Calculated properties

crystal	system	theory	remark	formation energy (against Ti(s), CH4(g), HCl(g) and H2(g)) [eV]	change in adsorption energy from the clean surface (positive if weaker) [eV]
TiCpCl adsorbed on Si-terminated C54-TiSi2(111) precovered with 8.8 Si per nm²	lateral cell area: 1.36 nm²	rev-vdW-DF2	this method missed its lab check on clean surfaces	2.10	-0.12